Computed values

When LiCaP (Imm2) is calculated with LAK, the V/N is 19.4 Å³/atom. We ran DFT (r2SCAN) on Ti4B2N (P21/m) and found that its V/N is 11.5 Å³/atom. When Fe2GaMoO6 (R3) is calculated with r2SCAN+U, the V/N is 10.5 Å³/atom. We ran DFT (r2SCAN) on BaSr2Be6Al3As9 (P63) and found that its V/N is 20.6 Å³/atom.